Simulation summary

r²SCAN+D4 run on KNa₂CaH₅ [No. 71] finished: electron effective mass m* = 0.66 mₑ
DFT (PBEsol) run on Sc2AlN3 [P21/m] finished: harmonic mean of the directional hole effective masses = 0.424 mₑ, Voigt–Reuss–Hill shear modulus = 155.0 GPa, Young's modulus E in the Hill approximation = 377.3 GPa, Poisson's ratio ν_H in the Hill approximation = 0.217, polycrystalline longitudinal elastic wave velocity v_l = 10.01 km s⁻¹
MACE-MPA-0 (machine-learned potential) run on Be₂CdZn₂S₅ [No. 160], (11-20)-plane biaxial strain: +1% finished: cell volume per atom = 19 Å³/atom
SCAN0 run on Rb₂NaIrO₆ [No. 225] finished: energy at which optical absorption first reaches 10 per micrometre = 2.824 eV, reflectance at 589 nm = 24.48 %, 589 nm refractive index = 2.958, extinction coefficient k at 589 nm = 0.019, 193 nm refractive index = 1.355, extinction coefficient k at 193 nm = 0.000